First-principles data

| crystal | symmetry | theory | result |
|---|---|---|---|
| SrY2Pd3 | P4/mmm | r²SCAN | shortest Y–Pd distance 2.93 Å; shortest Sr–Pd distance 3.33 Å |
| trigonal MgCdPdF6 | #163 | r²SCAN | shortest Mg–F distance 1.99 Å; shortest Pd–F distance 2.18 Å; shortest Cd–F distance 2.25 Å |
| C9H10AsNO4 | P-1 | r²SCAN+rVV10 | shortest As–O distance 1.66 Å |
| rhombohedral RaNi3V2O8(OH)2 | #166 | r²SCAN+U | shortest O–H distance 0.98 Å; shortest V–O distance 1.67 Å; shortest Ni–O distance 1.96 Å; shortest Ra–O distance 2.89 Å |
| monoclinic VTeS | #12 | r²SCAN+rVV10 | shortest V–S distance 2.33 Å; shortest V–Te distance 2.76 Å |
| orthorhombic HfIn2 | #65 | r²SCAN | dNN(In–In) 2.95 Å; shortest Hf–In distance 3.03 Å |
| orthorhombic Sr4Ca2Bi5 | #72 | r²SCAN+rVV10 | shortest Sr–Bi distance 3.21 Å; shortest Ca–Bi distance 3.23 Å |
| cubic Cr3P | #223 | r²SCAN | dNN(Cr–Cr) 2.21 Å; shortest Cr–P distance 2.47 Å |
| hexagonal BaHg2 | #191 | r²SCAN | dNN(Hg–Hg) 2.98 Å; shortest Ba–Hg distance 3.64 Å |
| hexagonal Ti5CuBi3 | #193 | r²SCAN | shortest Ti–Cu distance 2.59 Å; dNN(Ti–Ti) 2.79 Å; shortest Ti–Bi distance 2.83 Å |
| orthorhombic K3SbS4 | #36 | r²SCAN+rVV10 | shortest Sb–S distance 2.35 Å; shortest K–S distance 3.10 Å |
| trigonal RbHgIrF6 | #149 | r²SCAN | shortest Ir–F distance 1.99 Å; shortest Hg–F distance 2.36 Å; shortest Rb–F distance 2.80 Å |
| monoclinic V3Zn4 | #11 | r²SCAN | dNN(V–V) 2.51 Å; dNN(Zn–Zn) 2.55 Å |
| Ca4AgIn12 | Im-3m | r²SCAN | shortest Ag–In distance 2.79 Å; dNN(In–In) 3.12 Å; shortest Ca–In distance 3.38 Å |
| monoclinic Ac2MnInO6 | #12 | r²SCAN+U | shortest Mn–O distance 1.94 Å; shortest In–O distance 2.11 Å; shortest Ac–O distance 2.46 Å |
| tetragonal La2Sc2Pt2O | #139 | r²SCAN | shortest Sc–O distance 2.21 Å; shortest La–O distance 2.68 Å; shortest Sc–Pt distance 2.85 Å |
| triclinic C2H8NNaO6P2 | #2 | r²SCAN+rVV10 | shortest O–H distance 1.00 Å; shortest N–H distance 1.03 Å; shortest C–H distance 1.09 Å; shortest C–N distance 1.50 Å; shortest P–O distance 1.50 Å; shortest Na–O distance 2.24 Å |
| hexagonal Zr3RhCu2Al3 | #189 | r²SCAN | shortest Cu–Al distance 2.52 Å; shortest Rh–Al distance 2.59 Å; shortest Zr–Rh distance 2.74 Å |
| Rb2Cd2Se2S | C2/m | r²SCAN+rVV10 | shortest Cd–S distance 2.46 Å; shortest Cd–Se distance 2.68 Å; shortest Rb–S distance 3.23 Å |
| monoclinic K2SrCaF6 | #14 | r²SCAN | shortest Ca–F distance 2.25 Å; shortest Sr–F distance 2.39 Å; shortest K–F distance 2.64 Å |
| cubic MgIrCuSn | #216 | r²SCAN | shortest Ir–Sn distance 2.74 Å; shortest Mg–Cu distance 2.74 Å; shortest Mg–Ir distance 2.74 Å |
| cubic Li2CuSn | #216 | r²SCAN | shortest Li–Cu distance 2.71 Å; dNN(Li–Li) 2.71 Å; shortest Li–Sn distance 2.71 Å |
| orthorhombic NH4Cu(HSeO3)2Cl | #62 | r²SCAN | shortest H–O distance 1.01 Å; shortest N–H distance 1.02 Å; shortest Se–O distance 1.70 Å; shortest Cu–O distance 1.94 Å; shortest H–Cl distance 2.18 Å |
| tetragonal Hf8RhCu3 | #123 | r²SCAN | shortest Hf–Rh distance 2.81 Å; shortest Hf–Cu distance 2.84 Å |